EAM (force field) predicts that ordered Mo0.25W0.75 [Fm-3m, no. 225] has an alloy formation energy referenced to the Im-3m phases of molybdenum and tungsten of 9.308 meV/atom.